Computed values

With DD-r²SCANH, we obtain for Bi₂SrO₆ (No. 162) an onset of strong absorption (10 per μm) of 4.182 eV, a reflectance at 589 nm of 10.85 %, a refractive index at 589 nm of 1.982, an extinction coefficient at 589 nm of 0.000, a refractive index at 193 nm of 2.062 and an extinction coefficient at 193 nm of 0.518.

Calculations on TlK₂CsCl₄ (No. 10) with TASK yield an onset of strong absorption (10 per μm) of 6.471 eV, a reflectance at 589 nm of 4.884 %, a refractive index at 589 nm of 1.567, an extinction coefficient at 589 nm of 0.000, a refractive index at 193 nm of 2.070 and an extinction coefficient at 193 nm of 0.095.